According to HSE06 ΔSCF on r2SCAN+rVV10 geometries, a surface O atom (bonded to H and Si, and to Al of the adsorbate; donating an H bond to O; 0.1 Å below the adsorbate-free surface's top heavy atom) beside intact adsorbed AlMeCl2 on amorphous SiO₂ with a surface OH density of 4.1 nm⁻² (surface coverage 0.69 nm⁻²) (remark: its lab check passed, but had no case like this; one small patch, and a learned potential made the glass; the surface is metastable, as it has a lower form) has an O 1s BE (vs. E_vac of the adsorbate-free surface, one-point calibration to experiment) of 539.25 eV and a ΔE_B(O 1s) relative to the substrate line of 1.08 eV. According to r2SCAN ΔSCF on r2SCAN+rVV10 geometries, a surface O atom (bonded to 3 Zr, and to Hf of the adsorbate; 0.3 Å below the adsorbate-free surface's top heavy atom) beside the adsorbed product of the step HfCl3* → HfCl2* + Cl* (earlier: HfCl4 dissociates at its bond to Cl) on bare m-ZrO₂(1̄11) surface (surface coverage 0.75 nm⁻²) (remark: its lab check passed, but had no case like this; the product may have lower forms) has an O 1s BE (vs. E_vac of the adsorbate-free surface, one-point calibration to experiment) of 535.58 eV, a ΔE_B(O 1s) relative to the substrate line of 0.43 eV, an O 1s XPS shift due to initial-state effects, measured from the substrate's own peak of 0.29 eV and a final-state (screening) contribution to the O 1s binding energy shift from the substrate line of 0.14 eV.